r²SCAN gives the TiSi/F-terminated diamond (111) metal-semiconductor junction an interfacial energy per unit area (γ_int) of -3.58 J/m^2.
r²SCAN gives the HfRu/c-BN (001) metal-semiconductor junction an interfacial energy per unit area (γ_int) of 2.88 J/m^2.
r²SCAN predicts that the NiGe/CdSe (0001) metal-semiconductor junction has an interfacial energy per unit area (γ_int) of 1.17 J/m^2.
r²SCAN gives the YGa₂/InP (110) metal-semiconductor junction an interfacial energy per unit area (γ_int) of -0.06 J/m^2.
r²SCAN predicts that the TiSi/In₂AsP (110) metal-semiconductor junction has an interfacial energy per unit area (γ_int) of 0.64 J/m^2.
r²SCAN gives Pt2Si on InAs(110) an interfacial energy per unit area (γ_int) of 1.03 J/m^2.
r²SCAN gives the Pd₂Si/H-terminated diamond (111) metal-semiconductor junction an interfacial energy per unit area (γ_int) of 0.31 J/m^2.
r²SCAN predicts that the Ni₃Sn₄/InGaP₂ (001) metal-semiconductor junction has an interfacial energy per unit area (γ_int) of 0.75 J/m^2.
r²SCAN predicts that the ScGa₂/4H-SiC (000-1) metal-semiconductor junction has an interfacial energy per unit area (γ_int) of 1.48 J/m^2.
r²SCAN predicts that the Nb₃Se₄/ZnO (10-10) metal-semiconductor junction has an interfacial energy per unit area (γ_int) of 0.86 J/m^2.
r²SCAN gives the Zr₂Ni/O-terminated diamond (110) metal-semiconductor junction an interfacial energy per unit area (γ_int) of -4.80 J/m^2.
r²SCAN predicts that the VP₄/SiGe (001) metal-semiconductor junction has an interfacial energy per unit area (γ_int) of 1.01 J/m^2.
r²SCAN predicts that the Ni₂Si/O-terminated diamond (110) metal-semiconductor junction has an interfacial energy per unit area (γ_int) of -0.52 J/m^2.
r²SCAN predicts that the ZrRu₂/Ge (111) metal-semiconductor junction has an interfacial energy per unit area (γ_int) of 0.22 J/m^2.
r²SCAN predicts that the TaPt₂/4H-SiC (0001) metal-semiconductor junction has an interfacial energy per unit area (γ_int) of 1.48 J/m^2.
r²SCAN predicts that the TiC/SiGe (110) metal-semiconductor junction has an interfacial energy per unit area (γ_int) of 0.58 J/m^2.
r²SCAN predicts that the TiC/InAlP₂ (001) metal-semiconductor junction has an interfacial energy per unit area (γ_int) of 0.74 J/m^2.
r²SCAN gives the Zr₃In/AlN (10-10) metal-semiconductor junction an interfacial energy per unit area (γ_int) of 1.27 J/m^2.
r²SCAN gives the V₂AlC/4H-SiC (0001) metal-semiconductor junction an interfacial energy per unit area (γ_int) of 0.42 J/m^2.
r²SCAN gives the TiN/InGaP₂ (001) metal-semiconductor junction an interfacial energy per unit area (γ_int) of 1.52 J/m^2.
r²SCAN gives the V₃Rh/Si (111) metal-semiconductor junction an interfacial energy per unit area (γ_int) of -0.37 J/m^2.
r²SCAN predicts that the TaRu/AlGaN₂ (0001) metal-semiconductor junction has an interfacial energy per unit area (γ_int) of 1.03 J/m^2.
r²SCAN predicts that TiRe on AlN(000-1) has an interfacial energy per unit area (γ_int) of 2.77 J/m^2.
r²SCAN predicts that the ZrZn/GaN (10-10) metal-semiconductor junction has an interfacial energy per unit area (γ_int) of 0.00 J/m^2.
r²SCAN predicts that the MoRh₃/GaN (10-10) metal-semiconductor junction has an interfacial energy per unit area (γ_int) of 2.24 J/m^2.
r²SCAN predicts that the HfSn/ZnS (001) metal-semiconductor junction has an interfacial energy per unit area (γ_int) of -0.01 J/m^2.
r²SCAN gives the Pt₃Si/AlN (000-1) metal-semiconductor junction an interfacial energy per unit area (γ_int) of 1.36 J/m^2.
r²SCAN gives the TaIr/GaAs (110) metal-semiconductor junction an interfacial energy per unit area (γ_int) of 1.35 J/m^2.
r²SCAN gives Sc3FeC4 on 4H-SiC(000-1) an interfacial energy per unit area (γ_int) of 1.64 J/m^2.
r²SCAN predicts that Pd2Ge on Ga2AsSb(001) has an interfacial energy per unit area (γ_int) of 0.40 J/m^2.
r²SCAN gives the YSi/GaP (110) metal-semiconductor junction an interfacial energy per unit area (γ_int) of -0.71 J/m^2.
r²SCAN gives the TiPdGe/4H-SiC (000-1) metal-semiconductor junction an interfacial energy per unit area (γ_int) of 1.23 J/m^2.